First-principles data

With scalar-relativistic Hartree-Fock, we obtain for the S–V pair (neutral atoms, isolated) (pair energy minus the sum of the isolated-atom energies, lowest state found) (remark: not checked against measurements) an interaction potential at an internuclear distance of 1.8 Å of 0.301 eV.